First-principles data

cubic ZnAuRhSc (space group F-43m)
functional: DFT (r2SCAN)
electronic density of states at the Fermi level N(EF): 0.55 per eV per atom

Y4NiAg3 (space group P4/mmm)
functional: DFT (r2SCAN)
electronic density of states at the Fermi level N(EF): 0.65 per eV per atom

monoclinic Ga2InAu8 (space group C2/m)
functional: DFT (r2SCAN)
electronic density of states at the Fermi level N(EF): 0.23 per eV per atom

monoclinic Sn4PtPdLa2 (space group Pm)
functional: DFT (r2SCAN)
electronic density of states at the Fermi level N(EF): 0.38 per eV per atom